Simulation summary

| crystal | system | theory | remark | result |
|---|---|---|---|---|
| amorphous InGaO_x (In/Ga = 1/5) | Ga atom (neighbours O at 1.86, 1.91, 1.93 and 1.98 Å; H at 1.80 Å; nearest metal Ga at 2.74 Å; 1.8 Å from the defect) at an O vacancy holding two H (charge +2; as one H on metal and a hydroxyl; the missing O was bonded to 1 In and 2 Ga; nearest metals Ga at 1.8 Å, Ga at 1.9 Å, In at 2.3 Å, Ga at 3.1 Å and Ga at 3.3 Å) | r²SCAN ΔSCF | not checked against measurements; a learned potential made the glass; without the cell's charged background, about 0.2 eV higher per unit of positive charge | core-level Ga 2p binding-energy shift (relative to its element's mean in the defect-free film) 0.34 eV |
| amorphous Ga-Zn oxide (Ga:Zn = 2:1) | Ga atom (with a share of the trapped electrons; neighbours O at 1.88 and 1.90 Å; H at 1.79 Å; nearest metal Zn at 2.32 Å; 1.4 Å from the defect) at an O vacancy holding one H (charge -1; as H on metal; the missing O was bonded to 2 Ga and 1 Zn; nearest metals Ga at 1.4 Å, Zn at 1.8 Å, Ga at 2.2 Å, Ga at 3.1 Å and Ga at 3.2 Å) | r²SCAN ΔSCF | not checked against measurements; a learned potential made the glass; metals trap two of the electrons; without the cell's charged background, about 0.2 eV higher per unit of positive charge | core-level Ga 2p binding-energy shift (relative to its element's mean in the defect-free film) -0.20 eV |
| amorphous In-Ga-Zn oxide (In:Ga:Zn = 1:4:1) | Ga atom (with a share of the trapped electrons; neighbours O at 1.88, 1.89 and 1.93 Å; nearest metal Ga at 2.60 Å; 1.42 Å from the defect) at an O vacancy (charge 0; the missing O was bonded to 3 Ga; nearest metals Ga at 1.4 Å, Ga at 1.7 Å, Ga at 2.4 Å, Ga at 3.5 Å and In at 3.6 Å) | LAK ΔSCF on r²SCAN geometries | not checked against measurements; a learned potential made the glass | core-level Ga 2p binding-energy shift (relative to its element's mean in the defect-free film) -0.49 eV |
| low-density amorphous structure of InGaZnO4 at 5.53 grams per cubic centimetre | Ga atom (neighbours O at 1.83, 1.88 and 1.94 Å; H at 1.56 Å; nearest metal Zn at 3.02 Å; 1.56 Å from the defect) at an O vacancy with one H 2.7 Å away (charge -1; as H on metal; the missing O was bonded to 1 Ga and 2 Zn; the metals nearest to the vacant site are Ga at 1.4 Å, Zn at 1.8 Å, Ga at 2.9 Å, Zn at 3.4 Å and Ga at 3.7 Å) | r²SCAN ΔSCF | not checked against measurements; a learned potential made the glass; metals trap two of the electrons, and in HSE06 such forms are almost never as stable as charge +1; without the cell's charged background, about 0.2 eV higher per unit of positive charge | core-level Ga 2p binding-energy shift (relative to its element's mean in the defect-free film) -0.14 eV |
| a-InGaZnO (In:Ga:Zn = 2:1:3) | Ga atom (with a share of the trapped electrons; neighbours O at 1.87, 1.88 and 1.91 Å; nearest metal In at 2.58 Å; 2.49 Å from the defect) at interstitial H (charge -1; as a hydroxyl; nearest metals Zn at 2.4 Å, Ga at 2.5 Å, Ga at 2.5 Å, Ga at 2.6 Å and Zn at 3.3 Å) | HSE06 ΔSCF on r²SCAN geometries | not checked against measurements; a learned potential made the glass; metals trap two of the electrons, and in HSE06 such forms are almost never as stable as charge +1; includes a lasting rearrangement of the glass; without the cell's charged background, about 0.2 eV higher per unit of positive charge | core-level Ga 2p binding-energy shift (relative to its element's mean in the defect-free film) -0.35 eV |
| Ga2O3 in the amorphous phase | Ga atom (neighbours O at 1.84, 1.87, 1.95 and 2.31 Å; H at 1.67 Å; nearest metal Ga at 3.15 Å; 1.67 Å from the defect) at an O vacancy holding one H (charge +1; as H on metal; the missing O was bonded to 3 Ga; nearest metals Ga at 1.7 Å, Ga at 2.1 Å, Ga at 2.3 Å, Ga at 3.3 Å and Ga at 3.3 Å) | HSE06 ΔSCF on r²SCAN geometries | not checked against measurements; a learned potential made the glass; without the cell's charged background, about 0.2 eV higher per unit of positive charge | core-level Ga 2p binding-energy shift (relative to its element's mean in the defect-free film) 0.21 eV |
| GaAs (gallium arsenide) | Ca_Ga center, charge -1, atom: Ga with 4 As at 2.40 to 2.47 Å, 4.1 Å from the defect | PBEsol ΔSCF on r²SCAN geometries | such values missed their lab check, which had only other elements; one k-point can split like atoms by about 0.3 eV | core-level Ga 2p binding-energy shift (relative to the perfect crystal) -0.25 eV |
| amorphous HfO2 on amorphous In3GaZn2O8 | Ga atom (bonded to 4 O at 1.80 to 1.94 Å; 3.7 Å from the defect's centre; 1.1 Å into the amorphous In3GaZn2O8 from the interface) at an O vacancy with added 2 H (charge +4; 0.3 Å into the amorphous In3GaZn2O8 from the interface) in a stack | HSE06 ΔSCF | atoms' shifts narrowly missed their lab check; one small model of the interface; includes a wider rearrangement of the stack; the passivant doesn't stay bonded at the defect | core-level Ga 2p binding-energy shift (relative to the mean line inside the amorphous In3GaZn2O8 without the defect) 0.87 eV |
| amorphous InGaO_x (In/Ga = 2/1) | metal with a share of the trapped electrons at interstitial H (charge -1; with two electrons trapped on metals) | LAK ΔSCF on r²SCAN geometries | not checked against measurements; a learned potential made the glass; without the cell's charged background, about 0.2 eV higher per unit of positive charge; most sites may ionize in a larger cell; some sites aren't minima in HSE06; most sites include a lasting rearrangement of the glass; most sites are probably less stable than at charge +1 | core-level Ga 2p binding-energy shift (relative to its element's mean in the defect-free film, mean over 10 sites where that is Ga) -0.56 eV; core-level Ga 2p binding-energy shift (relative to its element's mean in the defect-free film, lowest of 10 sites where that is Ga) -0.93 eV; core-level Ga 2p binding-energy shift (relative to its element's mean in the defect-free film, highest of 10 sites where that is Ga) -0.24 eV |
| SiO2 on the polar faces of GaN | Ga atom (bonded to 3 N at 1.87 to 1.89 Å; 6.6 Å from the defect's centre; 1.0 Å into the GaN from the interface at the Ga face (0001) of GaN) at an O vacancy with added H (charge +3; 1.6 Å into the amorphous SiO2 from the interface at the Ga face (0001) of GaN) in a stack | PBEsol ΔSCF on HSE06 geometries | atoms' shifts narrowly missed their lab check; one small model of the interface; atoms move off their sites; the passivant doesn't stay bonded at the defect; a final state kept from drawing electrons into an empty level | core-level Ga 2p binding-energy shift (relative to the mean line inside the GaN without the defect) 1.78 eV; initial-state part of the Ga 2p shift (relative to the mean line inside the GaN without the defect) 1.77 eV; final-state (screening) part of the Ga 2p shift (relative to the mean line inside the GaN without the defect) 0.01 eV |
| amorphous In-Ga-Zn oxide (In:Ga:Zn = 5:1:3) | Ga atom (neighbours O at 1.79, 1.83, 1.83 and 1.87 Å; nearest metal Zn at 3.07 Å), defect-free, quenched sample 5 | LAK ΔSCF on r²SCAN geometries | not checked against measurements; a learned potential made the glass | core-level Ga 2p binding-energy shift (relative to its element's mean in the defect-free film) -0.42 eV |
| amorphous In-Ga-Zn oxide (In:Ga:Zn = 2:3:1) | Ga atom (neighbours O at 1.84, 1.89 and 1.90 Å; H at 1.62 Å; nearest metal Ga at 3.01 Å; 1.62 Å from the defect) at an O vacancy holding two H (charge +2; as one H on metal and a hydroxyl; the missing O was bonded to 1 In, 2 Ga and 1 Zn; nearest metals Ga at 1.8 Å, Ga at 2.3 Å, In at 2.4 Å, Zn at 2.8 Å and Ga at 3.4 Å) | r²SCAN ΔSCF | not checked against measurements; a learned potential made the glass; without the cell's charged background, about 0.2 eV higher per unit of positive charge | core-level Ga 2p binding-energy shift (relative to its element's mean in the defect-free film) -0.04 eV |
| Al2O3 on (0001) Al0.25Ga0.75N | Ga atom (bonded to 4 N at 1.92 to 1.97 Å; 3.7 Å from the defect's centre; 4.1 Å into the Al0.25Ga0.75N from the interface at the N face (000-1) of Al0.25Ga0.75N) at interstitial H (charge -1; 4.8 Å into the Al0.25Ga0.75N from the interface at the N face (000-1) of Al0.25Ga0.75N) in a stack | PBEsol ΔSCF on HSE06 geometries | atoms' shifts narrowly missed their lab check; one small model of the interface; the glass has partly ordered | core-level Ga 2p binding-energy shift (relative to the same atom without the defect) -0.43 eV; initial-state part of the Ga 2p shift (relative to the same atom without the defect) -0.42 eV; final-state (screening) part of the Ga 2p shift (relative to the same atom without the defect) -0.01 eV |
| amorphous GaZnO_x (Ga/Zn = 1/2) | Ga atom (neighbours O at 1.82, 1.85 and 1.89 Å; H at 1.55 Å; nearest metal Zn at 2.97 Å; 1.55 Å from the defect) at an O vacancy holding two H (charge 0; as two H on metals; the missing O was bonded to 2 Ga and 1 Zn; nearest metals Zn at 1.7 Å, Ga at 2.3 Å, Ga at 2.3 Å, Zn at 3.4 Å and Ga at 3.4 Å) | LAK ΔSCF on r²SCAN geometries | not checked against measurements; a learned potential made the glass | core-level Ga 2p binding-energy shift (relative to its element's mean in the defect-free film) 0.06 eV |
| amorphous InGaO_x (In/Ga = 1/2) | metal with a share of the trapped electrons at interstitial H (charge -1; with two electrons trapped on metals) | LAK ΔSCF on r²SCAN geometries | not checked against measurements; a learned potential made the glass; without the cell's charged background, about 0.2 eV higher per unit of positive charge; some sites aren't minima in HSE06; most sites include a lasting rearrangement of the glass; most sites are probably less stable than at charge +1 | core-level Ga 2p binding-energy shift (relative to its element's mean in the defect-free film, mean over 19 sites where that is Ga) -0.49 eV; core-level Ga 2p binding-energy shift (relative to its element's mean in the defect-free film, lowest of 19 sites where that is Ga) -0.87 eV; core-level Ga 2p binding-energy shift (relative to its element's mean in the defect-free film, highest of 19 sites where that is Ga) -0.04 eV |
| polar-oriented Al0.25Ga0.75N with SiO2 overlayers | Ga atom (bonded to 1 H at 1.88 Å and 4 N at 1.97 to 2.02 Å; bonded to the added H; 3.9 Å into the Al0.25Ga0.75N from the interface at the N face (000-1) of Al0.25Ga0.75N) at interstitial H (charge -1; 4.5 Å into the Al0.25Ga0.75N from the interface at the N face (000-1) of Al0.25Ga0.75N) in a stack | PBEsol ΔSCF on HSE06 geometries | atoms' shifts narrowly missed their lab check; one small model of the interface | core-level Ga 2p binding-energy shift (relative to the mean line inside the Al0.25Ga0.75N without the defect) -0.57 eV; initial-state part of the Ga 2p shift (relative to the mean line inside the Al0.25Ga0.75N without the defect) -0.61 eV; final-state (screening) part of the Ga 2p shift (relative to the mean line inside the Al0.25Ga0.75N without the defect) 0.04 eV |